DFT results

At the HSE06 on r2SCAN+rVV10 geometries level, wurtzite GaN with Ca on 4.17% of the cation sites and Zr on 4.17% of the cation sites (stress-free, one quasi-random Ga44Ca2Zr2N48 cell, lowest unconstrained path found for polarization reversal in 48 formula units) shows a calculated electronic band gap (at the transition state) of 2.89 eV.
At the r2SCAN-D4//ωB97X-D3(BJ) level, gaseous IrI2⁺ (triplet, cation of: iridium diiodide) (remark: the singlet is spin-contaminated, so the true gap is probably about twice this; a ground state's spin is unsure) shows an E(singlet) − E(triplet) of 0.15 eV.
According to RPBE, a single Cu adatom on W(110) with Pd in a quarter of its top layer (remark: not checked against measurements; the added element's arrangement is assumed) has a lowest-barrier direction's hop activation energy of 0.442 eV and an adatom–surface atom exchange barrier, Eex of 0.483 eV.
At the HISS level, an O vacancy near the interface of SiO₂ on a Si₀.₅Ge₀.₅(001) layer strained to the Si lattice (a-SiO₂ side, 2.7 Å from interface 1, site with 2 Si nearest neighbors) (remark: one site in one model; not converged with the cell's size; the same calculation in HSE06 missed its lab check) shows an effective U for charge state +1 of -2.43 eV.
According to rev-vdW-DF2, Mo((CH3)3CNH)((CH3)3CN)(NH) adsorbed on Mo/N-terminated β-Mo2N(001) (remark: this method missed its lab check) has a formation energy (reference phases: Mo(s), CH₄(g), NH₃(g), H₂(g)) of 2.59 eV.
According to r²SCAN, off-center Cl on Au's site in AuAl (P21/m) (the 2e Au site whose nearest neighbor is Al at 2.61 Å, cell with β = 92°) (remark: not checked against measurements) has a ΔEf relative to the most stable Cl site (Au-rich limit set by E_f = 0 for a native defect) of 0.00 eV, a ΔEf relative to the most stable Cl site (Al-rich limit set by E_f = 0 for a native defect) of 0.00 eV and a formation energy above that of the most favorable Cl site, for chemical potentials at the middle of their allowed range of 0.00 eV.
According to LAK on r2SCAN geometries, an O atom (bonded to 2 In and 1 Ga; 3.73 Å from the defect) at interstitial H (charge -1; as H on metal; nearest metals In at 1.8 Å, In at 2.0 Å, Ga at 2.8 Å, In at 3.1 Å and Zn at 3.2 Å) in amorphous phase of In-Ga-Zn-O with 2:2:1 cation stoichiometry (remark: such values missed their lab check; a learned potential made the glass; usually not the lowest form at this charge) has a ¹⁷O quadrupolar coupling constant C_Q of 3.90 MHz.
According to B2GP-PLYP-D3(BJ)//ωB97X-D3(BJ), the gas-phase dissociative ionization e⁻ + ZnEt(NHtBu) → Zn(NHtBu)⁺ + C2H5 + 2 e⁻ (remark: not checked against measurements) has a thermodynamic threshold energy at 0 K of 10.24 eV.
According to r2SCAN with a full core hole, an O atom (neighbours Ga at 1.90 Å (which has 4 O), Zn at 1.99 Å (4 O), In at 2.23 Å (6 O), In at 2.27 Å (5 O)) in amorphous phase of In-Ga-Zn-O with 2:1:2 cation stoichiometry (no defects, quench no. 4, restructured to lower energy, spectral broadening 1 eV, energy calibration based on the experimental peak position of ZnO) (remark: such values missed their lab check; a learned potential made the glass) has a photon energy at which the O K-edge absorption cross section first reaches 0.25 Mb of 532.31 eV, an O K-edge XAS centroid (528–548 eV) of 538.34 eV, an energy of the 1st of 2 peaks in the oxygen K-edge X-ray absorption spectrum of 534.7 eV and an O K-edge NEXAFS peak energy (2nd peak out of 2) of 537.8 eV.
According to RPBE on rescaled r2SCAN geometries, a free-standing 1.91 nm thick (110) film of IrAl (Pm-3m) (9 atomic layers, 300 K, current along [001]) (remark: not checked against measurements) has a width-normalized ballistic conductance at ΔEF = -0.2 eV of 13.5 G₀/nm, a width-normalized ballistic conductance at ΔEF = -0.1 eV of 12.6 G₀/nm, a width-normalized ballistic conductance at ΔEF = +0.1 eV of 11.4 G₀/nm and a width-normalized ballistic conductance at ΔEF = +0.2 eV of 11.0 G₀/nm.
At the PBE0-D3(BJ)//ωB97X-D3(BJ) level, gaseous cyclopentanone shows a vertical ionization potential of 9.14 eV and a first adiabatic ionization energy of 8.99 eV.
At the r2SCAN+rVV10 on rescaled rev-vdW-DF2 geometries level, the Si-terminated Mo₃Si(110) surface with one Si atom at 3.2 Å depth replaced by I (remark: the same calculation in rev-vdW-DF2 missed its lab check on pure metals) shows an I-for-Si substitutional energy with μ(I) = E(HI, gas) − ½E(H₂, gas) and μ(Si) = E(solid Si) per atom of 5.07 eV.